DFT results

At the DFT (r2SCAN) level, V<sub>9</sub>Mn<sub>2</sub> (C2/m) shows a formation energy per atom of -0.1 eV/atom.
At the DFT (r2SCAN) level, Mn3Sn2 (R-3m) shows a ρλ figure of merit along the worst transport axis of 33.0 ×10⁻¹⁶ Ω m².
According to DFT (r2SCAN), K<sub>2</sub>ZrH<sub>6</sub> (Ama2) has a G-modulus of 21.2 GPa, an elastic modulus of 53.1 GPa, a ν of 0.25, a mass density of 2.46 g cm⁻³, a bulk modulus B of 34.3 GPa and a universal anisotropy factor A<sub>U</sub> of 0.68.
According to DFT (r2SCAN), PbSb<sub>2</sub>O<sub>6</sub> (P-31m) has an electron effective mass for density of states calculations of 0.43 mₑ, a 300 K effective density of conduction-band states N<sub>C</sub> of 7.1e+18 cm⁻³, an energy separation between the two lowest conduction bands of 2.78 eV, an effective mass of a hole (m*<sub>h</sub>) of 0.73 mₑ, a hole DOS effective mass of 1.2 mₑ and an effective DOS N<sub>v</sub> (T = 300 K) of 3.2e+19 cm⁻³.